Simulation summary

When a sheet of PbO (Pnma) (1 layer) is calculated with vdW-DF, the electron affinity (EA) is 2.12 eV.

When alpha-OsP4 (010) (P21/c) (14.0 Å film) is calculated with DFT-HSE06, the electron affinity (EA) is 4.75 eV.